Simulation summary

When Li2ZnBr3Cl (space group Cm) is calculated with vdW-DF-cx (remark: doubtful), the hole mass (harmonic mean over directions) is 1.820 m_e.

We ran rVV10 on Sn2H3Br (space group Cmcm) and found that its hole mass (harmonic mean over directions) is 0.236 m_e.

We ran BEEF-vdW on MgY2Te4 (space group R-3m) and found that its hole mass (harmonic mean over directions) is 0.737 m_e, its shear modulus (Hill average) is 11.13 GPa, its Young's modulus (Hill average) is 27.43 GPa, its elastic constant C11 is 58.78 GPa and its elastic constant C12 is 14.23 GPa.

When MgPb2SSe2 (space group Cmc2_1) is calculated with HLE17, the hole mass (harmonic mean over directions) is 0.426 m_e.

When K4H4TeS3 (space group P1) is calculated with rev-vdW-DF2, the hole mass (harmonic mean over directions) is 1.829 m_e.

When TaRuBi (space group F-43m) is calculated with TASK, the hole mass (harmonic mean over directions) is 0.546 m_e.

We ran r2SCAN+D3(BJ) on MgZn2Hg3Se4Te2 (space group Cm) and found that its hole mass (harmonic mean over directions) is 0.201 m_e and its energy of mixing from MgZn5Se4Te2 and MgHg5Se4Te2 in the P31m structure is -1.797 meV/atom.

We ran r2SCAN+D3(BJ)-ATM on MgSc2SiO6 (space group R3) (remark: doubtful) and found that its hole mass (harmonic mean over directions) is 2.062 m_e.

When B2NP (space group P-4m2) is calculated with r2SCAN-L, the hole mass (harmonic mean over directions) is 0.332 m_e.

We ran PBEsol on Na4Mg2Zn2SbAs3 (space group Fmm2) (remark: doubtful: the gap is so narrow that the bands may be inverted) and found that its hole mass (harmonic mean over directions) is 0.091 m_e.

When ZnSc2SnN4 (space group I-4) is calculated with HISS (remark: doubtful), the hole mass (harmonic mean over directions) is 2.308 m_e.

We ran r2SCAN+D3(BJ)-ATM on Cd2Si2P3Bi (space group C2) and found that its hole mass (harmonic mean over directions) is 0.174 m_e.

When Si3GeSn2 (space group I-4m2) is calculated with GLLB-SC, the hole mass (harmonic mean over directions) is 0.117 m_e.

When CsLiSe (space group P4/nmm) is calculated with mTASK (remark: doubtful), the hole mass (harmonic mean over directions) is 1.266 m_e.

When InAl3SbAs3 (space group P3m1) is calculated with r2SCAN+SOC, the hole mass (harmonic mean over directions) is 0.230 m_e.

When BaSrSn (space group F-43m) is calculated with r²SCAN, the hole mass (harmonic mean over directions) is 0.596 m_e, the shear modulus (Hill average) is 13.25 GPa, the Young's modulus (Hill average) is 33.55 GPa, the elastic constant C11 is 48.98 GPa and the elastic constant C12 is 11.43 GPa.

When LiHfNO (space group Pmmn) is calculated with r²SCAN (remark: doubtful), the hole mass (harmonic mean over directions) is 0.428 m_e.

We ran r²SCAN on LiIrO2 (space group P-3m1) (remark: doubtful) and found that its hole mass (harmonic mean over directions) is 1.928 m_e.

We ran TASK on Sn2GeSTe2 (space group P3m1) and found that its hole mass (harmonic mean over directions) is 1.634 m_e.

When HfSeH2 (space group R-3m) is calculated with r2SCAN+D3(BJ), the hole mass (harmonic mean over directions) is 0.584 m_e.

When Al6N5P (space group P31m) is calculated with EV93 (remark: doubtful), the hole mass (harmonic mean over directions) is 0.888 m_e.

When K2LiScBr6 (space group I4/m) is calculated with BEEF-vdW, the hole mass (harmonic mean over directions) is 1.836 m_e.

We ran r2SCAN+D3(BJ) on Ga2TaNbO8 (space group P2) (remark: doubtful) and found that its hole mass (harmonic mean over directions) is 2.131 m_e.

When PbGeSi2O8 (space group Immm) is calculated with r²SCAN, the hole mass (harmonic mean over directions) is 1.452 m_e.